Simulation summary

formula	functional	conduction band lineup (Al₀.₆₈₇₅Ga₀.₃₁₂₅Sb measured from In₀.₃₇₅Al₀.₆₂₅As₀.₃₇₅Sb₀.₆₂₅) [eV]	valence band lineup (In₀.₃₇₅Al₀.₆₂₅As₀.₃₇₅Sb₀.₆₂₅ measured from Al₀.₆₈₇₅Ga₀.₃₁₂₅Sb) [eV]	calculated E_g(In₀.₃₇₅Al₀.₆₂₅As₀.₃₇₅Sb₀.₆₂₅) [eV]	calculated E_g(Al₀.₆₈₇₅Ga₀.₃₁₂₅Sb) [eV]
interface of In₀.₃₇₅Al₀.₆₂₅As₀.₃₇₅Sb₀.₆₂₅ with AlGaSb (Al content 68.75%), coherently strained to (001)-oriented GaSb	HSE06 + SOC	0.298	-0.155	1.192	1.335